Q: What does DFT-PBE give for SnGeTe2 (space group Pm) (+3% biaxial strain in the (001) plane)?
A: The energy relative to the unstrained cell is 12.65 meV/atom and the mean in-plane stress, positive in tension is 1.994 GPa.

Q: What does SevenNet-0 (machine-learned potential) give for TiCoSi (space group P-62m) (+0.5% biaxial strain in the (0001) plane)?
A: The energy relative to the unstrained cell is 0.362 meV/atom and the mean in-plane stress, positive in tension is 0.874 GPa.

Q: What does DFT-PBE give for InGaS3 (space group C2/m) (-1% biaxial strain in the (100) plane)?
A: The energy relative to the unstrained cell is 0.863 meV/atom and the mean in-plane stress, positive in tension is -0.616 GPa.

Task: estimate the PET-OMat-S (machine-learned potential) result for Al2 In1 N3 (space group P-3m1, No. 164) (+1% biaxial strain in the (0001) plane).
Answer: energy relative to the unstrained cell 3.358 meV/atom and mean in-plane stress, positive in tension 5.396 GPa

Q: What does SevenNet-0 (machine-learned potential) give for HfTaMoSi6 (space group P2) (+3.6% biaxial strain in the (100) plane, other dimensions held)?
A: The energy relative to the unstrained cell is 41.64 meV/atom and the mean in-plane stress, positive in tension is 11.49 GPa.

Q: What does PET-OMAD-S+D3(BJ) (machine-learned potential) give for demicheleite-(Br) (BiSBr) (space group Pnma) (-4.5% biaxial strain in the (100) plane, other dimensions held)?
A: The energy relative to the unstrained cell is 36.01 meV/atom and the mean in-plane stress, positive in tension is -6.030 GPa.

Q: What does DFT-PBEsol give for ordered Ge0.25Si0.75 (space group P2/m, No. 10) (-2.4% biaxial strain in the (100) plane)?
A: The energy relative to the unstrained cell is 15.64 meV/atom and the mean in-plane stress, positive in tension is -5.205 GPa.

Task: estimate the DFT-PBEsol result for Pd2Ag7Cu3Sn4 (space group Pm) (-3.6% uniaxial strain along [001], other dimensions held) (remark: doubtful).
Answer: energy relative to the unstrained cell 12.35 meV/atom

Task: estimate the SevenNet-0 (machine-learned potential) result for NaNbO3 (sodium niobate) (space group R3c, No. 161) (-1.5% uniaxial strain along [0001]).
Answer: energy relative to the unstrained cell 1.232 meV/atom and uniaxial stress, positive in tension -2.087 GPa

Task: estimate the SevenNet-l3i5+D3(BJ) (machine-learned potential) result for ordered W0.5Mo0.5Se2 (space group P-6m2, No. 187) (+2% biaxial strain in the (0001) plane, other dimensions held).
Answer: energy relative to the unstrained cell 10.47 meV/atom and mean in-plane stress, positive in tension 4.049 GPa

Task: estimate the DFT-PBE result for α-potassium bifluoride (space group I4/mcm, No. 140) (+1.5% uniaxial strain along [100], other dimensions held).
Answer: energy relative to the unstrained cell 0.060 meV/atom and uniaxial stress, positive in tension 0.653 GPa

Task: estimate the PET-MAD-S 1.6 (machine-learned potential) result for ordered ZnSe0.5Te0.5 (space group R3m, No. 160) (-1% biaxial strain in the (0001) plane).
Answer: energy relative to the unstrained cell 1.787 meV/atom and mean in-plane stress, positive in tension -1.116 GPa